{"formula": "MnFe14Ge", "sg": "Cmmm", "xc": "r²SCAN", "electronic DOS at the Fermi energy [per eV per atom]": 0.64}
{"formula": "orthorhombic Ir1 Sc1 Ti1", "sg": "Pnma", "xc": "r²SCAN", "electronic DOS at the Fermi energy [per eV per atom]": 0.92}
{"formula": "hexagonal Ga1 Hf1 Mn6 Sn5", "sg": "P-6m2", "xc": "r²SCAN", "electronic DOS at the Fermi energy [per eV per atom]": 0.59}
{"formula": "Ca3Ga2Ge4", "sg": "C2/m", "xc": "r²SCAN", "electronic DOS at the Fermi energy [per eV per atom]": 0.078}